Calculated properties

compound; symmetry; system; method; remark; Si-29 contact hyperfine constant [MHz]; anisotropic ²⁹Si hyperfine constant b (A∥ = a + 2b) [MHz]
4H-carborundum; -; tantalum on the silicon site (Ta_Si), 4H polytype, charge -1, spin 1, on the quasi-cubic site of Si, about C3v symmetry, nucleus: Si with 4 C at 1.88 to 1.90 Å, 4.54 Å from the atom with the most spin, mean of 3 alike; HSE06; the isotropic part lacks core polarization; -3.44; -0.10
diamond cubic elemental silicon; Fd-3m; substitutional bismuth (Bi_Si), charge 0, spin 1/2, about Td symmetry, nucleus: Si with 4 Si at 2.35 to 2.36 Å, 5.78 Å from the atom with the most spin, mean of 12 alike; PBEsol on HSE06 geometries; "the cell is far too small for this state; the isotropic part lacks core polarization"; -20.3; -0.12